Q: What does r²SCAN+rVV10 give for TaO2Cl (Cmmm)?
A: The heat of formation is -2.66 eV/atom.

Q: What does DFT-r2SCAN give for CsMn2F6 (Fd-3m)?
A: The magnetization M is 1.00 Bohr magnetons per atom.

Task: estimate the r²SCAN+rVV10 result for MgSnO2(OH)2 (P21).
Answer: magnetization M 0.00 Bohr magnetons per atom

Q: What does DFT-r2SCAN give for LaTiTaO6 (Cc)?
A: The crystallographic density Dx is 6.69 g/cm^3, the signed distance to the hull of all other phases (positive above) is 23 meV atom⁻¹ and the cohesion energy is 7.19 eV/atom.

Q: What does r²SCAN+U give for NiMn2ReO6 (R3)?
A: The magnetization M is 0.90 Bohr magnetons per atom.

Q: What does r²SCAN+U give for NiZrWO6 (P312)?
A: The site magnetic moment (max.) is 1.75 Bohr magnetons, the magnetization is 0.00 T and the energy advantage of parallel spin alignment over the best alternative arrangement is -2.7 meV per magnetic atom.

Q: What does DFT-PBE give for ZnWO4 (P63mc)?
A: The heat of formation is -1.96 eV/atom.
Experimentally, ZnWO4 (monoclinic, P2/c) has a formation enthalpy of -1273.8 kJ/mol (298 K).

Task: estimate the DFT-r2SCAN result for NaAcO2 (I41/amd).
Answer: ion-clamped dielectric constant 3.49, frequency of the softest optical mode at the Brillouin-zone center 73 1/cm and wavenumber of the highest vibrational mode at the Brillouin zone center with TO–LO splitting 534 1/cm